- Hf2ZnB2 (P-6m2): r2SCAN meta-GGA total magnetic moment per atom 0.0 μ_B/atom
- orthorhombic LaCa2Ge4 (Immm): r2SCAN meta-GGA total magnetic moment per atom 0.0 μ_B/atom
- tetragonal TaSmLiKO5 (P4/nmm): r2SCAN meta-GGA (remark: 4f moments left out) total magnetic moment per atom 0.0 μ_B/atom
- ZrCo2Si Heusler alloy: r2SCAN meta-GGA total magnetic moment per atom 0.5 μ_B/atom
- hexagonal Cu3Pt9B5 (P-62m): r2SCAN meta-GGA total magnetic moment per atom 0.0 μ_B/atom
- cubic Pd3EuB (Pm-3m): r2SCAN meta-GGA total magnetic moment per atom 0.0 μ_B/atom
- tetragonal CuPd (I41/amd): r2SCAN meta-GGA total magnetic moment per atom 0.0 μ_B/atom
- rhombohedral ordered Cd0.125Zn0.875O2 (R-3): r2SCANh total magnetic moment per atom 0.0 μ_B/atom
- rhombohedral BiGeTe3 (R-3): r2SCAN+D4 total magnetic moment per atom 0.0 μ_B/atom
- Sn3S4 (C2/m): HSE06+D3 total magnetic moment per atom 0.0 μ_B/atom
- orthorhombic TiNi2O4 (Cmmm): r2SCAN meta-GGA total magnetic moment per atom 0.0 μ_B/atom
- tetragonal CdBeSi2As4 (I-42m): HSE06 hybrid DFT total magnetic moment per atom 0.0 μ_B/atom
- monoclinic Bi2SeO10Te2 (C2/c): r2SCAN meta-GGA total magnetic moment per atom 0.0 μ_B/atom
- BaCaPb (Pnma): r2SCAN+rVV10 total magnetic moment per atom 0.0 μ_B/atom
- orthorhombic Ti2Se (Pnnm): r2SCAN+rVV10 total magnetic moment per atom 0.0 μ_B/atom
- Dy3Rh8Sb4 (Fm-3m): r2SCAN meta-GGA (remark: 4f moments left out) total magnetic moment per atom 0.0 μ_B/atom
- Sr7Mn4AlSb4O24 (P1): r2SCAN meta-GGA (remark: the magnetic order is undecided) total magnetic moment per atom 0.0 μ_B/atom
- Hf2Pb (P63/mmc): r2SCAN meta-GGA total magnetic moment per atom 0.0 μ_B/atom
- Ti8W2Ir (C2/m): r2SCAN meta-GGA (remark: the magnetic order is undecided) total magnetic moment per atom 0.0 μ_B/atom
- tetragonal ZrMgLi2O4 (I-4m2): r2SCAN+rVV10 total magnetic moment per atom 0.0 μ_B/atom
- Bi3In4S10 (P-1): r2SCAN+rVV10 total magnetic moment per atom 0.0 μ_B/atom
- cubic Cr3Nb3N (Fd-3m): DFT (PBEsol) total magnetic moment per atom 0.0 μ_B/atom
- AgNO3 (R-3c): HSE06 hybrid DFT total magnetic moment per atom 0.0 μ_B/atom
- orthorhombic ZnNi3Ho4 (Pmm2): r2SCAN meta-GGA (remark: 4f moments left out) total magnetic moment per atom 0.0 μ_B/atom